{"compound": "W at the Σ7 (321)[-111] symmetric tilt grain boundary in bcc Mo", "system": "substituting for Mo, 2.69 solute atoms per nm²", "method": "DFT-r2SCAN", "remark": "the solute's site lies off the boundary plane", "shortest W-Mo distance [Å]": 2.70, "Bader charge of the W solute [e]": -0.13, "expansion normal to the boundary, relative to the clean one [Å]": 0.00}